Computed values

crystal & space group & theory & formation enthalpy [eV/atom] \\
\hline
Ba$_5$Ga$_4$Se$_{10}$ & #42 & r²SCAN+rVV10 & -1.63 \\